Calculations on Ti6IrCo (I4/mmm, #139) with PBEsol+DMFT yield a largest long-lived d-shell local moment in the paramagnetic state of 0.510 Bohr magnetons, a highest instantaneous on-site magnetic moment of the d electrons of 1.673 Bohr magnetons and a quasiparticle mass enhancement of 1.354.
With PBEsol+DMFT, we obtain for Fe3CoPt2 (P2/m, #10) a largest long-lived d-shell local moment in the paramagnetic state of 2.422 Bohr magnetons and a highest instantaneous on-site magnetic moment of the d electrons of 2.710 Bohr magnetons.
Calculations on CrPt3 (Pmmn, #59) with PBEsol+DMFT (remark: not the ground state) yield a largest long-lived d-shell local moment in the paramagnetic state of 2.685 Bohr magnetons and a highest instantaneous on-site magnetic moment of the d electrons of 3.202 Bohr magnetons.
Calculations on Mn3CdO4 (Pmmm) (on the lattice of Mg3CdO4) with PBEsol+DMFT yield a largest long-lived d-shell local moment in the paramagnetic state of 4.835 Bohr magnetons and a highest instantaneous on-site magnetic moment of the d electrons of 4.851 Bohr magnetons.
Calculations on YRh2P2 (P4/nmm, #129) (ε_[001] = +2%, uniaxial) with PBEsol+DMFT yield a largest long-lived d-shell local moment in the paramagnetic state of 0.083 Bohr magnetons, a highest instantaneous on-site magnetic moment of the d electrons of 1.214 Bohr magnetons and a quasiparticle mass enhancement of 1.079.
Calculations on CoPdAs (Pnma, #62) with PBEsol+DMFT yield a largest long-lived d-shell local moment in the paramagnetic state of 0.089 Bohr magnetons, a highest instantaneous on-site magnetic moment of the d electrons of 1.384 Bohr magnetons and a quasiparticle mass enhancement of 1.310.
Calculations on Zr4TiCrN6 (C2/m, #12) with PBEsol+DMFT yield a largest long-lived d-shell local moment in the paramagnetic state of 1.552 Bohr magnetons, a highest instantaneous on-site magnetic moment of the d electrons of 2.369 Bohr magnetons and a quasiparticle mass enhancement of 2.267.
With PBEsol+DMFT, we obtain for Fe2Pd2Ni5 (C2/m, #12) (under biaxial strain of +3% in the (010) plane) a largest long-lived d-shell local moment in the paramagnetic state of 2.661 Bohr magnetons and a highest instantaneous on-site magnetic moment of the d electrons of 2.845 Bohr magnetons.
With PBEsol+DMFT, we obtain for BaRh3Sn2 (P6/mmm, #191) (under biaxial strain of -2% in the (11-20) plane) a largest long-lived d-shell local moment in the paramagnetic state of 0.048 Bohr magnetons, a highest instantaneous on-site magnetic moment of the d electrons of 1.089 Bohr magnetons and a quasiparticle mass enhancement of 1.089.
Calculations on PtMn (P4/mmm, #123) with PBEsol+DMFT yield a largest long-lived d-shell local moment in the paramagnetic state of 3.754 Bohr magnetons and a highest instantaneous on-site magnetic moment of the d electrons of 3.886 Bohr magnetons.
With PBEsol+DMFT, we obtain for B2 NiMn (Pm-3m, #221) a largest long-lived d-shell local moment in the paramagnetic state of 3.539 Bohr magnetons and a highest instantaneous on-site magnetic moment of the d electrons of 3.689 Bohr magnetons.
With PBEsol+DMFT, we obtain for CdV2O4 (Cmcm, #63) (remark: not the ground state) a largest long-lived d-shell local moment in the paramagnetic state of 0.985 Bohr magnetons, a highest instantaneous on-site magnetic moment of the d electrons of 1.826 Bohr magnetons and a quasiparticle mass enhancement of 2.622.
With PBEsol+DMFT, we obtain for layered perovskite Sr2RuO4 (I4/mmm, #139) (at a pressure of 5 GPa) a largest long-lived d-shell local moment in the paramagnetic state of 0.761 Bohr magnetons, a highest instantaneous on-site magnetic moment of the d electrons of 1.706 Bohr magnetons and a quasiparticle mass enhancement of 1.824.
Calculations on orthorhombic MnAl6 with PBEsol+DMFT yield a largest long-lived d-shell local moment in the paramagnetic state of 0.244 Bohr magnetons, a highest instantaneous on-site magnetic moment of the d electrons of 1.890 Bohr magnetons and a quasiparticle mass enhancement of 1.213.
Calculations on VGe2 (I4/mmm, #139) with PBEsol+DMFT yield a largest long-lived d-shell local moment in the paramagnetic state of 0.231 Bohr magnetons, a highest instantaneous on-site magnetic moment of the d electrons of 1.903 Bohr magnetons and a quasiparticle mass enhancement of 1.252.
With PBEsol+DMFT, we obtain for ReNi5Al (P4/mmm, #123) a largest long-lived d-shell local moment in the paramagnetic state of 0.094 Bohr magnetons, a highest instantaneous on-site magnetic moment of the d electrons of 1.057 Bohr magnetons and a quasiparticle mass enhancement of 1.235.